Simulation summary

With PBEsol, we obtain for MgIn2SiO6 (R-3) an energy of formation of -2.15 eV/atom.
With HSE06, we obtain for La2AuAg3 (Pmm2) an energy of formation of -0.44 eV/atom.
With PBEsol, we obtain for SnGe9 (Imm2) an energy of formation of 0.02 eV/atom.
Calculations on Ga4SnAs2Se (I-42m) with HSE06 yield an energy of formation of -0.35 eV/atom.
Calculations on HfTiWPd (P4mm) with SOGGA11 yield an energy of formation of -0.36 eV/atom.
With LDA, we obtain for AlGa3P3As (R3m) an energy of formation of -0.42 eV/atom.
Calculations on Ba4Zn3HgAs4 (P1) with MACE-MPA-0 (machine-learned potential) yield an energy of formation of -0.71 eV/atom.
Calculations on Pb4CdS3Se2 (I4mm) with r²SCAN yield an energy of formation of -0.67 eV/atom.
With r²SCAN, we obtain for MnGa2In6 (P-62m) an energy of formation of 0.05 eV/atom.
Calculations on barium trisulfide (BaS3) (Aea2) with PBEsol+D3 yield an energy of formation of -1.32 eV/atom.
With r²SCAN, we obtain for LaHgBiO (P4/nmm) an energy of formation of -1.68 eV/atom.
With r2SCAN+rVV10, we obtain for Sr2CdPbTe4 (P2/m) (remark: doubtful: it includes the strain energy of another functional's geometry) an energy of formation of -1.18 eV/atom.
Calculations on PdInSn (F-43m) with rev-vdW-DF2 yield an energy of formation of -0.40 eV/atom.
With rev-vdW-DF2, we obtain for Pt2Pd2In (Immm) (remark: doubtful: it includes the strain energy of another functional's geometry) an energy of formation of -0.21 eV/atom.
With r2SCAN+rVV10, we obtain for MgYIr4 (F-43m) an energy of formation of -0.55 eV/atom.
Calculations on NaInSnO4 (I-4) with r²SCAN yield an energy of formation of -1.60 eV/atom.
Calculations on ZrVGe (P4/nmm) with HSE06 yield an energy of formation of -0.82 eV/atom.
Calculations on Hf2CSn MAX phase with MS1 (remark: doubtful: it includes the strain energy of another functional's geometry) yield an energy of formation of -0.81 eV/atom.
Calculations on Nb2MoRu (Fm-3m) with r2SCAN+rVV10+SOC yield an energy of formation of -0.29 eV/atom.
Calculations on HgZn3STe3 (R3m) with N12 yield an energy of formation of -0.34 eV/atom.
With PET-OMat-S (machine-learned potential), we obtain for ZnCd5Se2Te4 (P3m1) an energy of formation of -0.50 eV/atom.
With r2SCAN+SOC, we obtain for LaScIn4 (P6/mmm) an energy of formation of -0.54 eV/atom.
Calculations on indium niobate (InNbO4) (Cmcm) with MACE-MPA-0 (machine-learned potential) yield an energy of formation of -2.25 eV/atom.
With r²SCAN, we obtain for TaVIr2O8 (Immm) an energy of formation of -1.91 eV/atom.